Crystal, Case, Theory, Remark, Result
oxygen vacancy near the a-HfO2/a-In2O3 interface, "2.4 Å deep in the a-In2O3 layer measured from interface 1, bonded to 4 In", TASK, one site in one model; shallow levels aren't counted; a lower structure may be missing, charge state stable throughout the band gap of amorphous In2O3 2 e
single oxygen vacancy near the interface between (100)-oriented orthorhombic Hf0.5Zr0.5O2 and the amorphous SiO2 beneath it, "0.3 Å into the orthorhombic Hf0.5Zr0.5O2 from interface 1, at a site bonded to 1 Hf + 1 Si + 1 Zr", HSE06, one site in one model; shallow levels aren't counted, lowest-formation-energy charge state at the VBM of orthorhombic Hf0.5Zr0.5O2 2 e; equilibrium defect charge state for E_F at the orthorhombic Hf0.5Zr0.5O2 CBM -2 e